Computed values

- silanol-terminated SiO2 (α-cristobalite, (101) face) with 4.9 single ≡Si–OH sites per nm², Si atom (in C4H11OSi; bonded to O and 2 C, and to O of the surface) of the adsorbed product of the step O-H* + SiMe3(OEt) → O-SiMe2(OEt)* + CH4, coverage 0.61 per nm²: r2SCAN+rVV10 (remark: the product may have lower forms) bond distance R(Si–O) 1.68 Å, minimum bond distance r_min(Si–C) 1.84 Å, maximum Si–C bond length 1.85 Å, r(Si_ads–O_surf) 1.62 Å, Δz above the uppermost heavy atom of the adsorbate-free surface 1.6 Å